First-principles data

At the r2SCAN level, GaGe$_{2}$Si$_{4}$As in Pmm2 shows a density of 3.90 g/cm³, an energy above competing phases of 59 meV/atom and a cohesive energy of 4.07 eV/atom.